Simulation summary

| formula | space group | functional | calculated least direct gap by G0W0 with spin-orbit coupling [eV] | calculated excess of the least direct gap over the band gap by G0W0 with spin-orbit coupling [eV] |
|---|---|---|---|---|
| Ag3Hg2In3Te8 | P-4 | G0W0@r2SCAN (with r2SCAN's spin-orbit coupling added) | 0.33 | 0.00 |
| Ba2OTe | P4/nmm, No. 129 | G0W0@r2SCAN (with r2SCAN's spin-orbit coupling added) | 3.13 | 0.00 |
| InCd2AgS4 | Cm, No. 8 | G0W0@r2SCAN (with r2SCAN's spin-orbit coupling added) | 1.30 | 0.00 |
| GaMgAgTe3 | C222_1, No. 20 | G0W0@r2SCAN (with r2SCAN's spin-orbit coupling added) | 1.83 | 0.00 |
| Ba2Ca2Sb2S | I4/mmm | G0W0@r2SCAN (with r2SCAN's spin-orbit coupling added) | 1.31 | 0.00 |